Calculated properties

1. atomic C on the Al-terminated γ-TiAl(110) surface, indices of the four-atom cell, 1.5 C atoms/nm², most stable site: BEEF-vdW on rescaled rev-vdW-DF2 geometries (remark: the same calculation in rev-vdW-DF2 missed its lab check on pure metals) C adatom binding energy (gas reference: CH4 − 2 H2, exothermic negative) 1.34 eV
2. adsorbed H atom on the Mo(111) surface, H areal density 1.9 nm⁻², minimum-energy site: rev-vdW-DF2 (remark: this method missed its lab check on pure metals) H binding energy on the surface relative to half a gas-phase H2 molecule (negative if exothermic) -0.58 eV
3. clean InSb(110), reaction As2(g) → As2* (adsorption of a growth species), 1.80 nm² cell: rev-vdW-DF2//r2SCAN+rVV10 (remark: not checked against measurements; includes a rearrangement of the surface) adsorbate binding energy Eb (negative if bound) -1.26 eV
4. adsorbed O atom on the Ir(100) surface, O areal density 1.7 nm⁻², minimum-energy site: RPBE on rescaled rev-vdW-DF2 geometries (remark: the same calculation in rev-vdW-DF2 missed its lab check on pure metals; the real surface reconstructs, unlike this one) formation energy of adsorbed O from H2O(g) with H2(g) as by-product (negative means exothermic) 0.72 eV